Calculated properties

Rh₅AuIn₄ (space group P4/mmm), neutral indium vacancy (VIn) (14-fold site), 40-atom cell, from the pure elements by PET-OMAD-S (machine-learned potential) → formation enthalpy 2.9 eV
Ni6GaAl5 (space group Cmmm), neutral Ga-on-Ni antisite (next to 6 Al and 2 Ga), 36-atom cell, from the pure elements by r²SCAN → formation enthalpy 1.8 eV
Ge₂Si₃C₃ (space group Amm2), neutral carbon vacancy (VC) (site 2 of 2), 32-atom cell, from the pure elements by r²SCAN (remark: doubtful: it includes the strain energy of another functional's geometry) → formation enthalpy 1.5 eV
Hf₂TiCu₄Si₄ (space group C2/m), neutral silicon vacancy (VSi) (next to 6 Cu, 2 Hf and 1 Ti), 33-atom cell, from the pure elements by HSE (remark: doubtful: it includes the strain energy of another functional's geometry) → formation enthalpy 1.9 eV
Si₂Te₃, neutral tellurium antisite on the silicon site (TeSi) (4-fold site) in a sheet, 30-atom cell, Si-rich by HSE (remark: doubtful: it includes the strain energy of another functional's geometry) → formation enthalpy 1.3 eV
ScPbIO6 (space group P312), neutral F interstitial, 27-atom cell, from the pure elements by SOGGA (remark: doubtful: it includes the strain energy of another functional's geometry) → formation enthalpy -1.0 eV
Mg3Ga13 (space group Amm2), neutral Mg vacancy (next to 10 Ga and 2 Mg), 32-atom cell, Mg-rich by r²SCAN → formation enthalpy 0.5 eV
RbMnSe₂ (space group I4̄m2), neutral selenium vacancy (VSe), 36-atom cell, from the pure elements by GGA-PBEsol → formation enthalpy 1.5 eV
LaCu₄In (space group F4̄3m), neutral lanthanum antisite on the copper site (LaCu), 24-atom cell, from the pure elements by DFT-LDA (remark: doubtful: it includes the strain energy of another functional's geometry) → formation enthalpy 1.8 eV
Cd₂Zn₄S₅Se (space group Cm), neutral cadmium vacancy (VCd) (next to 2 S and 2 Se), 36-atom cell, from the pure elements by r²SCAN → formation enthalpy 3.3 eV
CdSn₆ZnO₈ (space group Pm), neutral tin vacancy (VSn) (site 2 of 6), 32-atom cell, from the pure elements by SevenNet-0 (machine-learned potential) (remark: doubtful: it includes the strain energy of another functional's geometry) → formation enthalpy 1.0 eV
NbNiCuAl (space group F4̄3m), neutral aluminum antisite on the niobium site (AlNb), 32-atom cell, from the pure elements by GGA-PBEsol → formation enthalpy -0.8 eV
Mg2Ga9Al (space group P4/mmm), neutral Ga vacancy (site 1 of 4), 24-atom cell, from the pure elements by GGA-PBEsol → formation enthalpy 0.4 eV
Hf₂ZrCr₂N₅ (space group R3̄m), neutral nitrogen vacancy (VN) (next to 6 Cr), 40-atom cell, from the pure elements by GGA-PBEsol → formation enthalpy 1.2 eV
Y3PtAl3Si2 (space group P-62m), neutral Y vacancy, 27-atom cell, from the pure elements by HSE (remark: doubtful: it includes the strain energy of another functional's geometry) → formation enthalpy 2.9 eV
Y₂Cu₂GeSn (space group P3m1), neutral copper vacancy (VCu) (7-fold site), 24-atom cell, from the pure elements by r2SCAN+SOC (remark: doubtful: it includes the strain energy of another functional's geometry) → formation enthalpy 0.8 eV